Simulation summary

PBE+D3(BJ) gives K6 Te4 Zn1 [P6_3mc] (at the lattice parameters of K6CdTe4) a calculated band-gap energy of 1.52 eV.